Computed values

Q: What does HSE06 give for LiAgTaNbO6 (space group R3)?
A: The mass density is 6.951 g/cm^3, the average nearest-neighbor distance ⟨d_NN⟩ is 1.969 angstrom, the unit cell dimension a is 5.373 angstrom, the lattice parameter c is 13.89 angstrom, the avg. distance from Ta to its 6 NNs is 2.001 angstrom and the avg. distance from Nb to its 6 NNs is 1.995 angstrom.

Q: What does r2SCAN give for CsRbLi2Te2 (space group P4mm, #99)?
A: The mass density is 3.936 g/cm^3, the average nearest-neighbor distance ⟨d_NN⟩ is 3.171 angstrom, the unit cell dimension a is 5.011 angstrom, the lattice parameter c is 8.188 angstrom and the average distance from the Te site to its 4 nearest neighbors is 2.902 angstrom.

Task: estimate the r2SCAN result for FeNiSi2 (space group P4/mmm, #123).
Answer: mass density 6.601 g/cm^3, average nearest-neighbor distance ⟨d_NN⟩ 2.409 angstrom, unit cell dimension a 3.855 angstrom, lattice parameter c 2.890 angstrom and average distance from the Ni site to its 8 nearest neighbors 2.409 angstrom

Q: What does r2SCAN give for Li2In2Se3Te (space group C2, #5)?
A: The mass density is 4.514 g/cm^3, the average nearest-neighbor distance ⟨d_NN⟩ is 2.596 angstrom, the unit cell dimension a is 13.36 angstrom, the unit-cell parameter b is 6.069 angstrom, the lattice parameter c is 6.173 angstrom and the conventional unit-cell parameter β is 116.7 deg.

Q: What does r2SCAN give for ZrRuFeSn (space group F-43m) (+2.4% uniaxial strain along [110])?
A: The mass density is 9.478 g/cm^3, the average nearest-neighbor distance ⟨d_NN⟩ is 2.723 angstrom, the distance from ruthenium to the closest atom in its first coordination shell is 2.728 angstrom, the distance from ruthenium to the furthest atom in its first coordination sphere is 2.780 angstrom and the average transverse strain is -0.585 %.

When AlP (cubic, F-43m) is measured, the density is 2.4 g/cm³ (300 K).
Q: What does r2SCAN give for 2H-aluminum phosphide?
A: The mass density is 2.340 g/cm^3, the average nearest-neighbor distance ⟨d_NN⟩ is 2.370 angstrom, the unit cell dimension a is 3.867 angstrom, the lattice parameter c is 6.353 angstrom and the minimum Al–neighbor distance d_min is 2.370 angstrom.

Q: What does r2SCAN give for MoTi (space group Pm-3m, #221)?
A: The mass density is 7.621 g/cm^3, the average nearest-neighbor distance ⟨d_NN⟩ is 2.730 angstrom, the unit cell dimension a is 3.153 angstrom and the average distance from the Ti site to its 8 nearest neighbors is 2.730 angstrom.

Q: What does r2SCAN give for Au2CdSiTe4 (space group I-4)?
A: The mass density is 7.027 g/cm^3, the average nearest-neighbor distance ⟨d_NN⟩ is 2.641 angstrom, the unit cell dimension a is 6.290 angstrom, the lattice parameter c is 12.48 angstrom and the average distance from the Cd site to its 4 nearest neighbors is 2.829 angstrom.

Q: What does PBEsol give for Ni2PtTe6 (space group R-3, #148)?
A: The mass density is 8.782 g/cm^3, the average nearest-neighbor distance ⟨d_NN⟩ is 2.583 angstrom, the unit cell dimension a is 6.766 angstrom, the lattice parameter c is 15.43 angstrom, the avg. distance from Pt to its 6 NNs is 2.683 angstrom and the avg. distance from Ni to its 6 NNs is 2.572 angstrom.

Q: What does r2SCAN give for LiYTe2 (space group I4_1/amd, #141)?
A: The mass density is 5.023 g/cm^3, the average nearest-neighbor distance ⟨d_NN⟩ is 3.060 angstrom, the unit cell dimension a is 6.120 angstrom, the lattice parameter c is 12.40 angstrom and the average distance from the Te site to its 6 nearest neighbors is 3.073 angstrom.

Q: What does r2SCAN give for WCu4Al (space group Cmmm, #65)?
A: The mass density is 10.12 g/cm^3, the average nearest-neighbor distance ⟨d_NN⟩ is 2.548 angstrom, the unit cell dimension a is 3.733 angstrom, the lattice parameter c is 3.758 angstrom and the average distance from the W site to its 10 nearest neighbors is 2.648 angstrom.

Q: What does r2SCAN give for Cs3RbS2 (space group P-4m2)?
A: The mass density is 3.462 g/cm^3, the average nearest-neighbor distance ⟨d_NN⟩ is 3.486 angstrom, the unit cell dimension a is 5.708 angstrom, the lattice parameter c is 8.071 angstrom and the average distance from the S site to its 8 nearest neighbors is 3.496 angstrom.

Task: estimate the r2SCAN result for FeTaF6 (space group Fm-3m) (-2% uniaxial strain along [001]).
Answer: mass density 4.496 g/cm^3, average nearest-neighbor distance ⟨d_NN⟩ 1.957 angstrom, distance from tantalum to the closest atom in its first coordination shell 1.952 angstrom, distance from tantalum to the furthest atom in its first coordination sphere 1.971 angstrom and average transverse strain 1.065 %

Q: What does r2SCAN give for Sc6Ir3Cu2Ag (space group Immm, #71)?
A: The mass density is 8.732 g/cm^3, the average nearest-neighbor distance ⟨d_NN⟩ is 2.777 angstrom, the unit cell dimension a is 4.598 angstrom, the unit-cell parameter b is 6.490 angstrom, the lattice parameter c is 13.78 angstrom and the avg. distance from Cu to its 8 NNs is 2.795 angstrom.

Q: What does r2SCAN give for SrInCuS3 (space group Cmcm)?
A: The mass density is 4.806 g/cm^3, the average nearest-neighbor distance ⟨d_NN⟩ is 2.496 angstrom, the unit cell dimension a is 3.887 angstrom, the unit-cell parameter b is 12.73 angstrom, the lattice parameter c is 10.12 angstrom and the average distance from the In site to its 6 nearest neighbors is 2.664 angstrom.

Q: What does r2SCAN give for Cu2SiS2Se (space group Imm2, #44)?
A: The mass density is 4.455 g/cm^3, the average nearest-neighbor distance ⟨d_NN⟩ is 2.207 angstrom, the unit cell dimension a is 3.745 angstrom, the unit-cell parameter b is 11.05 angstrom, the lattice parameter c is 5.370 angstrom and the average distance from the Si site to its 4 nearest neighbors is 2.246 angstrom.